Simulation summary

Compound; Symmetry; Case; Method; Remark; Result
3C-SiC; -; gold-for-silicon substitution (Au_{Si}), 3C polytype, charge 0, spin 3/2, about Td symmetry, nucleus: Au with 4 C at 2.12 to 2.13 Å, part of the defect and with the most spin; r2SCAN on HSE06 geometries; "transition-metal guests' couplings missed their lab check; the orbital term is left out, and may be large"; "isotropic ¹⁹⁷Au hyperfine coupling a -70.2 MHz; axial ¹⁹⁷Au hyperfine coupling b (A∥ = a + 2b) 0.00 MHz"
hydroxylated m-ZrO2(-111) slab with 4.5 bridge-bonded OH per nm² of surface; -; "C atom (in C16H41HfN4; bonded to 3 H and C; one of 8 alike) of reacted Hf(NEt2)4 (turned into C16H41HfN4 (with H from the slab, on O)), coverage = 0.56/nm2"; HSE06 ΔSCF on r2SCAN+rVV10 geometries; "not checked against measurements; other products may be lower"; core-level C 1s binding-energy shift (relative to C bonded to 3 H and C in gaseous Hf(NEt2)4) -0.33 eV
Ge(001) 2×1 surface without co-adsorbates; -; reaction F* + H* → HF(g) (recombinative desorption) at the two atoms of one dimer (Ge-F and Ge-H), 2.56 nm² slab cell; RPBE//r2SCAN+rVV10; r2SCAN+rVV10 missed its lab check on barriers; "activation barrier 1.53 eV; reverse barrier (from the adsorbed products) 0.52 eV"
CuInP2S6-type AgBiP2Se6 monolayer; -; coherent reversal path at constant lattice; LDA; not checked against measurements; switching barrier 70.06 meV per 10-atom cell
the reaction HCOOH* → CHOH* + O* on Ir(211) precovered with 1.6 hfac per nm²; -; 1.82 nm² cell, hfac: hexafluoroacetylacetonate; harmonic transition-state theory on optB88-vdW//rev-vdW-DF2; "the same calculation in rev-vdW-DF2 missed its lab check on clean surfaces' barriers; any barrier to entering the layer is left out"; log10 of the reaction probability per collision from the gas (300 °C, if the layer doesn't block it) -0.5
an O vacancy near the interface of Hf0.5Zr0.5O2/SiO2 on Si(001); -; 2.6 Å into the amorphous SiO2 from interface 4, the lower (001) face of Si against SiO2, at a site bonded to 2 Si, Fermi level at the VBM of Si, against O2 molecules; HSE06; "one site in one model; not converged with the cell's size; not checked against measurements"; formation energy (charge +1) 6.55 eV
Ru_W–H_ad complex in free-standing monolayer 2H-WS2; -; -; r2SCAN+rVV10; such values missed their lab check; "transition level above valence band (+1/0) 0.82 eV; transition level below conduction band (+1/0) 1.15 eV; transition level relative to the vacuum level (+1/0) -5.13 eV; transition level above valence band (0/-1) 1.71 eV; transition level below conduction band (0/-1) 0.26 eV; transition level relative to the vacuum level (0/-1) -4.24 eV"
aluminum nitride AlN; -; calcium–gallium defect pair (Ca_{Al}–Ga_{Al}), charge 0, spin 1/2, about C1 symmetry, nucleus: Ga with 4 N at 1.91 to 1.95 Å, part of the defect, 1.95 Å from the atom with the most spin; r2SCAN on HSE06 geometries; "the isotropic part lacks core polarization; in a test radical the isotropic part was over 25% off the all-electron value"; "isotropic ⁶⁹Ga hyperfine coupling a -91.0 MHz; axial ⁶⁹Ga hyperfine coupling b (A∥ = a + 2b) 2.29 MHz"
amorphous In-Ga-Zn oxide (In:Ga:Zn = 3:2:1); -; "Zn atom (neighbours O at 1.94, 1.97, 2.02 and 2.08 Å; nearest metal In at 3.00 Å; 2.35 Å from the defect) at an O vacancy (charge +2; the missing O was bonded to 1 Ga and 3 Zn; nearest metals Zn at 2.4 Å, Zn at 2.5 Å, Zn at 2.6 Å, Ga at 2.7 Å and In at 3.1 Å)"; r2SCAN; "not checked against measurements; a learned potential made the glass; without the cell's charged background, about 0.2 eV higher per unit of positive charge; with the core hole its sign may differ"; "initial-state Zn 1s binding-energy shift (relative to its element's mean in the defect-free film) 0.33 eV; initial-state Zn 1s binding-energy shift (relative to the same atom without the defect) 0.82 eV"
cubic Y2O3; Ia-3; antimony-for-yttrium substitution (Sb_{Y}), Y site in a shell of 6 O, mean radius 2.28 Å, charge states -1 and -2 with net moments of 1 μB and 0 μB respectively; DD-r2SCAN; one charge is never the lowest (negative U); "transition level above valence band (-1/-2) 4.94 eV; transition level below conduction band (-1/-2) 1.87 eV"
tantalum nitride Ta4N5; I4/m; dissolved La, chemical-potential range limited by precipitation of the pure elements or by vacancies forming spontaneously, without other compounds as competing phases; RPBE on r2SCAN geometries; "not checked against measurements; this route is in doubt"; "equilibrium activation energy of diffusion as an interstitial, from its most stable site (Ta-rich) 5.36 eV; equilibrium activation energy of diffusion as an interstitial, from its most stable site (N-rich) 7.12 eV"
SiH2(NEt2)2 adsorbed on bare bixbyite In2O3(111); -; coverage 0.56 per nm², reacted: split into SiC8H21N2 (on O) and H (on O), 1 Si-H bond opened; RPBE-D3//r2SCAN+rVV10; "not checked against measurements; electrons probably enter the slab's conduction band, so it's sensitive to the cell and method; other products may be lower"; reactive adsorption energy from the gas (negative if exothermic) -2.55 eV
amorphous In-Zn oxide (In:Zn = 2:1); -; O atom (bonded to 4 In at 2.14 to 2.34 Å), defect-free, quenched sample 5; HSE06 on r2SCAN geometries; "such values missed their lab check; a learned potential made the glass"; quadrupole coupling C_Q of ¹⁷O 2.59 MHz
pristine aluminum (111) substrate; -; "C atom (in C6O5W; bonded to W, and to 3 Al of the surface) of reacted W(CO)6 (split into C6O5W (on Al) and O (on Al)), coverage = 0.91/nm2"; PBEsol ΔSCF on r2SCAN+rVV10 geometries; "its lab check passed, but had no case like this; other products may be lower"; core-level C 1s binding energy (from the Fermi level, calibrated to one measured line) 281.93 eV
Ru; Fm-3m; uniaxial strain ⊥ (100), zero transverse strain; r2SCAN; "run without spin, though a magnetic state lies lower at the highest stress; past the first instability in r2SCAN"; "stiffness of the softest long-wavelength acoustic wave (at 9% tensile strain) 107.4 GPa; stiffness of the softest long-wavelength acoustic wave (at 12% tensile strain) 102.3 GPa; stiffness of the softest long-wavelength acoustic wave (at 21% tensile strain) 40.2 GPa"
pristine In0.5Ga0.5As(110); -; "etch step *In + *AsH2 + HF(g) → *In-F + AsH3(g) (HF turning AsH2 into AsH3, with its F going to In; once the site has reacted with 2 HF), periodic slab with a lateral area of 1.46 nm²"; RPBE//r2SCAN+rVV10; "not checked against measurements; a higher saddle may lie on the way; the alloy is an ordered stand-in; the barrier may be largely the molecule's release from another site; the saddle covers only a later part of the step; the saddle covers only part of the step"; reverse barrier (from the adsorbed products) 0.62 eV